wurtzite AlN with Mg on 33.3% of the cation sites and Ta on 16.7% of the cation sites, stress-free, one quasi-random Al24Mg16Ta8N48 cell by DFT-PBEsol (remark: not checked against measurements) → lattice constant a 3.292 Å, lattice constant c 4.968 Å
α-Ca by RPBE → lattice constant a 5.6213 Å [measured: a = 5.582 Å (face-centered cubic, 298 K)]
Cu [Fm-3m], held under 2 GPa of isotropic tension by DFT-PBEsol → lattice constant a 3.578 Å [measured: Cu (fcc, Fm-3m) at ambient pressure: a = 3.61 Å (298 K)]
Al0.75Sc0.25N with 8.33% cation-site Ga doping in the layered-hexagonal (h-BN-type) phase, layers held planar, on a wurtzite-phase (0001) template at -3% epitaxial strain, single quasirandom Al32Sc12Ga4N48 supercell by DFT (LDA) (remark: not checked against measurements) → lattice constant a 3.108 Å, lattice constant c 4.609 Å
Mg-doped wurtzite ZnO with Mg on 58.3% of cation sites, σ = 0, single SQS configuration, Mg28Zn20O48 by DFT-PBEsol (remark: not checked against measurements) → lattice constant a 3.260 Å, lattice constant c 5.140 Å
GeTe [R3m], polar rhombohedral structure by DFT-PBEsol → lattice constant a 4.164 Å, lattice constant c 10.444 Å
perovskite SrTiO3, (110) film at -3% biaxial strain, space group Imma, pseudocubic axes a ≤ b by DFT (LDA) (remark: not checked against measurements) → lattice constant a 3.842 Å, lattice constant b 3.842 Å, lattice constant c 3.738 Å, volume per formula unit 55.08 Å³, mean bond angle at the anions that join octahedra 166.7 degrees, largest deviation of a cell angle from 90° 3.0 degrees
HfSb [P213] by DFT (r2SCAN) → lattice constant a 5.611 Å [measured: a = 5.59 Å (FeSi type (B20))]
ZrO2:Ge (Pca2₁, Ge on 6.25% of cation sites), (111) film, equibiaxial strain +2%, one SQS realization, cell contents Zr30Ge2O64 by r2SCAN+rVV10 (remark: not checked against measurements; the polar phase is strongly distorted) → lattice constant a 5.346 Å, lattice constant b 5.074 Å, lattice constant c 5.088 Å
Pt5AgP [P4/mmm] by DFT (r2SCAN) (remark: the lattice has imaginary phonons at 295 K in one or more functionals) → lattice constant a 3.917 Å, lattice constant c 7.076 Å
layered hexagonal (held flat) GaN with Li on 4.17% of the cation sites and Zr on 8.33% of the cation sites, stress-free, one quasi-random Ga42Zr4Li2N48 cell by DFT-PBEsol (remark: not checked against measurements) → lattice constant a 3.352 Å, lattice constant c 4.686 Å
rock-salt Al0.83Sc0.17N doped with 8.33 at.% In (cation basis), σ = 0, single SQS configuration, Al36Sc8In4N48 by r2SCAN+rVV10 (remark: not checked against measurements) → lattice constant a 4.186 Å